crystal & space group & theory & electronic DOS in a window of about ±0.4 eV centered on the Fermi energy [states/eV per atom] & maximum spin magnetic moment on a single atom [Bohr magnetons] \\
\hline
Ti3Co3Si2Ge & P-6, #174 & PW91 & 0.782 & 0.000 \\